Calculated properties

Formula  Space group  Case  Method  Outward displacement from the bulk position normal to the vicinal surface [Å]  Average change from bulk in the lengths of bonds to neighboring atoms [%]
RuAl  Pm-3m  step along [1-10] on the (110) surface, unreconstructed, one layer high, from the vicinal (2 2 -1) surface with terraces 6.0 Å wide, lowest-energy edge termination in PBEsol at midway chemical potentials, whose least coordinated atom is Al with 7 neighbours, with 0.5 more Al atoms per period than the crystal and its terraces would have, for the Al atom with 10 neighbours within 3.09 Å  PBEsol  -0.01  -0.6